## wurtzite AlN with La on 8.33% of the cation sites, (0001) film at +3% biaxial strain, one quasi-random Al44La4N48 cell, uniform polarization reversal through the layered hexagonal structure
GGA-PBEsol results
remark: the same calculation in r2SCAN+rVV10 missed its lab check; real films switch at far lower fields
intrinsic coercive field from max. dE/dP along the path, forward switching: 21.6 MV/cm
intrinsic E_c from the steepest slope of the path (backward): 21.0 MV/cm

## oxygen vacancy (V_O) in a-InGaZnO₄, Fermi level at the conduction band minimum, against ½O2
HSE06 (relaxed in HSE06) results
remark: a learned potential made the glass; not checked against measurements
standard deviation across samples of the minimum formation energy over all sites, charge +2: 0.19 eV
standard deviation across samples of the minimum formation energy over all sites, charge 0: 0.22 eV

## Ti at the (10-13)[1-210] symmetric tilt grain boundary in hcp Ru, substituting for Ru, 4.5 solute atoms per nm²
LAK + Landauer transport results
remark: the same calculation in r2SCAN missed its lab check on pure metals' clean boundaries; may not be converged
increase in resistance-area product over the clean boundary: 0.188 fΩ m²
RA: 0.507 fΩ m²
R̄: 47.2 %
ballistic Landauer conductance per unit area: 0.9315 ×10¹⁵ S/m²

## beta-Si3N4 (space group P63/m), Sb on N's site, on the N site with 3 Si neighbours at a mean 1.74 Å, net spin 1 μB at charge -1 and 0 μB at charge -2, in a metastable form at charge -2
HSE06 results
remark: it has rearranged away from the named sites; one charge is never the lowest (negative U); such barriers missed their lab check, and real ones can be far lower
classical activation energy for electron capture at charge -1, from the CC diagram: 0.01 eV
Marcus electron-capture barrier, q = -1: 0.01 eV
Marcus barrier for hole capture in charge state -2: 1.55 eV